## KReCl6 (R-3)
r2SCAN+SOC results
D(E) averaged from about 0.2 eV below to about 0.2 eV above EF: 0.381 states/eV per atom
maximum site-projected spin moment: 1.599 μB
largest single-atom μ_orb (magnitude): 0.329 μB

## ordered Ge0.5Si0.5O2 (C2221)
PBEsol results
heat of formation: -2.28 eV per atom

## B7NP6 (R3)
SCAN0 results
computed bandgap energy: 3.23 eV

## Sc2Si3 (Imm2), on the lattice of Y2Si3
HISS+SOC results
computed bandgap energy: 0.00 eV

## TaSi2 (Cmcm), on the lattice of ZrSi2
PBEsol results
remark: without LO-TO splitting
highest Γ-point phonon frequency: 361 cm-1

## MgCd4Se2Te3 (R3m)
PET-OMat-S (machine-learned potential) results
K0: 38 GPa

## MgZn2O3 (Cmc21)
optB88-vdW results
remark: doubtful: it includes the strain energy of another functional's geometry
heat of formation: -2.11 eV per atom

## MgPbF6 (Fm-3m)
MS0 results
computed minimum direct band gap: 3.380 eV